Calculated properties

Q: What does DFT (PBE) give for cubic nickel chromite?
A: The crystal density is 5.20 g/cc, the energy relative to the most stable decomposition products is 56 meV per atom, the cohesive energy of the solid is 5.24 eV/atom and the density of states at the Fermi energy is 0.63 per eV per atom.
As measured, it has a density of 5.27 g/cm³ (spinel).

Q: What does DFT (PBEsol) give for BHgLiO3 (P-1)?
A: The crystal density is 5.98 g/cc.

Q: What does r2SCAN meta-GGA give for Co2FeNiSi4Zr2 (P-4m2)?
A: The crystal density is 6.47 g/cc, the energy relative to the most stable decomposition products is 13 meV per atom, the cohesive energy of the solid is 5.59 eV/atom and the density of states at the Fermi energy is 0.47 per eV per atom.

Task: estimate the r2SCAN+U result for SrCoF5 (C2/c).
Answer: crystal density 3.63 g/cc

Q: What does r2SCAN+rVV10 give for CIPa (R-3m)?
A: The crystal density is 8.30 g/cc, the energy relative to the most stable decomposition products is 50 meV per atom and the cohesive energy of the solid is 6.23 eV/atom.

Q: What does r2SCAN+rVV10 give for sodium hexachloromolybdate(III) (Na3MoCl6) (P-31c)?
A: The crystal density is 2.59 g/cc, the energy relative to the most stable decomposition products is 6 meV per atom and the cohesive energy of the solid is 3.52 eV/atom.

Task: estimate the r2SCAN meta-GGA result for AsCrIn2Te3 (R3m).
Answer: crystal density 5.72 g/cc, energy relative to the most stable decomposition products 28 meV per atom and cohesive energy of the solid 2.98 eV/atom

Q: What does r2SCAN+rVV10 give for Ag2LaTe4Y (P-3m1)?
A: The crystal density is 6.69 g/cc, the energy relative to the most stable decomposition products is 56 meV per atom and the cohesive energy of the solid is 4.22 eV/atom.

Task: estimate the r2SCAN meta-GGA result for Pd2IrSb (F-43m).
Answer: crystal density 13.67 g/cc, cohesive energy of the solid 4.59 eV/atom and density of states at the Fermi energy 0.53 per eV per atom

Q: What does r2SCAN meta-GGA give for Na3Fe4O8 (P-4)?
A: The crystal density is 3.45 g/cc, the energy relative to the most stable decomposition products is 55 meV per atom and the cohesive energy of the solid is 4.65 eV/atom.

Q: What does r2SCAN meta-GGA give for Li3BN2 (P42/mnm)?
A: The crystal density is 1.78 g/cc, the energy relative to the most stable decomposition products is -200 meV per atom and the cohesive energy of the solid is 4.37 eV/atom.
Measurements on Li3BN2 (α, tetragonal, P42212) find a density of 1.747 g/cm³ (calculated from X-ray cell).

Q: What does r2SCAN+U give for Co7F24Na5 (P-1)?
A: The crystal density is 3.70 g/cc and the energy relative to the most stable decomposition products is 7 meV per atom.

Task: estimate the r2SCAN meta-GGA result for La2Ir2Pt2P3 (I-4m2).
Answer: crystal density 11.54 g/cc, energy relative to the most stable decomposition products -52 meV per atom, cohesive energy of the solid 6.10 eV/atom and density of states at the Fermi energy 0.43 per eV per atom

Task: estimate the r2SCAN+rVV10 result for Y3GaTe6 (Fdd2).
Answer: crystal density 5.42 g/cc, energy relative to the most stable decomposition products 119 meV per atom and cohesive energy of the solid 4.35 eV/atom

Q: What does r2SCAN+D4 give for Br3I5Nb2 (P1)?
A: The crystal density is 5.05 g/cc and the energy relative to the most stable decomposition products is 17 meV per atom.

Task: estimate the r2SCAN meta-GGA result for FeH7KSr (P-4) (non-spin-polarized).
Answer: crystal density 2.73 g/cc and cohesive energy of the solid 2.68 eV/atom